(11-20) rhombohedral Ba2SrZn2Ga2 surface (space group R-3m, rhombohedral), 11.2-Å-thick slab | PET-OMat-S (machine-learned potential) | surface energy per unit area 0.43 J m⁻²
(111) cubic Ca6Mg2N surface (space group Fm-3m, cubic), 5.9-Å-thick slab | HSEsol (remark: doubtful: it includes the strain energy of another functional's geometry) | surface energy per unit area 0.59 J m⁻²
(001) orthorhombic SrAg2GeS4 surface (space group I222, orthorhombic), 11.4-Å-thick slab | r²SCAN+SOC (remark: doubtful: it includes the strain energy of another functional's geometry) | surface energy per unit area 0.40 J m⁻²
(100) orthorhombic Ge2Te2S surface (space group Cmc21, orthorhombic), 7.7-Å-thick slab | PBEsol | surface energy per unit area 0.29 J m⁻²
(100) tetragonal AgGa2AsSe2 surface (space group I-4m2, tetragonal), 4.0-Å-thick slab | r2SCAN | surface energy per unit area 0.41 J m⁻²
(101) tetragonal YRuSb2 surface (space group P4/nmm, tetragonal), 11.8-Å-thick slab | PBEsol | surface energy per unit area 1.13 J m⁻²
(010) orthorhombic Ir3B2 surface (space group Fdd2, orthorhombic), 9.0-Å-thick slab | HSE06 (remark: doubtful: it includes the strain energy of another functional's geometry) | surface energy per unit area 2.90 J m⁻²
tetragonal PuOF (plutonium oxyfluoride) (space group P4/nmm, tetragonal), (100) facet, 7.8-Å-thick slab | PBEsol | surface energy per unit area 0.88 J m⁻²
(100) tetragonal Cd2Hg2ZnS5 surface (space group I-4m2, tetragonal), 8.1-Å-thick slab | LDA | surface energy per unit area 0.54 J m⁻²
(100) tetragonal LaRu2GeSi surface (space group I4mm, tetragonal), 4.2-Å-thick slab | r²SCAN+SOC (remark: doubtful: it includes the strain energy of another functional's geometry) | surface energy per unit area 1.96 J m⁻²
Ca3Al2O6 (space group I4/mmm), (101) surface, 10.8 Å film | LDA (remark: doubtful: it includes the strain energy of another functional's geometry) | surface energy per unit area 1.17 J m⁻²
TiRuIrAl (space group F-43m), (110) surface, 12.8 Å film | PBEsol | surface energy per unit area 2.85 J m⁻²
(11-20) rhombohedral Mg4Ag3Sn surface (space group R-3m, rhombohedral), 9.5-Å-thick slab | MACE-MPA-0 (machine-learned potential) | surface energy per unit area 0.65 J m⁻²
(110) cubic Fr2ScInCl6 surface (space group Fm-3m, cubic), 15.4-Å-thick slab | MS0 (remark: doubtful: it includes the strain energy of another functional's geometry) | surface energy per unit area 0.13 J m⁻²
(10-10) rhombohedral InSbTe2 surface (space group R-3m, rhombohedral), 5.1-Å-thick slab | WC (remark: doubtful: it includes the strain energy of another functional's geometry) | surface energy per unit area 0.38 J m⁻²
(10-11) trigonal Ti2SnO6 surface (space group P-31m, trigonal), 12.4-Å-thick slab | WC (remark: doubtful: it includes the strain energy of another functional's geometry) | surface energy per unit area 0.84 J m⁻²
(11-20) rhombohedral Sr2RhZn surface (space group R3m, rhombohedral), 8.6-Å-thick slab | HSE12s (remark: doubtful: it includes the strain energy of another functional's geometry) | surface energy per unit area 0.60 J m⁻²
(100) tetragonal BaRh2Zn2 surface (space group I4/mmm, tetragonal), 4.5-Å-thick slab | vdW-DF3-opt2 (remark: doubtful: it includes the strain energy of another functional's geometry) | surface energy per unit area 1.04 J m⁻²
(11-20) hexagonal CaHg2 surface (space group P6/mmm, hexagonal), 4.9-Å-thick slab | BLYP | surface energy per unit area 0.62 J m⁻²
LaIr2SnSb (space group P4/nmm), (100) surface, 6.6 Å film | MACE-MPA-0 (machine-learned potential) (remark: doubtful: the cell's symmetry or starting geometry may have kept it from a lower structure) | surface energy per unit area 0.95 J m⁻²
Pb2Cd2SnSe5 (space group R-3m), (100) surface, 10.7 Å film | LDA (remark: doubtful: it includes the strain energy of another functional's geometry) | surface energy per unit area 0.67 J m⁻²
NbGe2 (space group P6422), (0001) surface, 9.0 Å film | HSE06 (remark: doubtful: it includes the strain energy of another functional's geometry) | surface energy per unit area 2.06 J m⁻²
TiMnIrSn (space group F-43m), (110) surface, 6.5 Å film | r²SCAN+rVV10 (remark: doubtful: it includes the strain energy of another functional's geometry) | surface energy per unit area 1.36 J m⁻²
(110) tetragonal RuIr surface (space group I41/amd, tetragonal), 8.1-Å-thick slab | PET-MAD-S 1.6 (machine-learned potential) | surface energy per unit area 3.09 J m⁻²